Simulation summary

gas-phase protolysis NbH3Cp2 + HCl → NbH2Cp2Cl + H2 by ωB97X-D3(BJ) => new Nb–Cl bond length in the first product 2.50 Å, Mayer bond order of the new Nb-Cl bond in the first product 0.84, first product's Hirshfeld charge on niobium 0.50 e, length of the hydrogen–hydrogen bond formed in the second reaction product 0.76 Å, Mayer bond order between the two newly bonded H atoms of the second product 1.00